SnPb3I8 (space group #10), freestanding sheet, 1-layer-thick film / PBE+D3(BJ) / theoretical band gap: 2.23 eV
Cd3SSe2 (space group Imm2) / PBE / theoretical band gap: 0.62 eV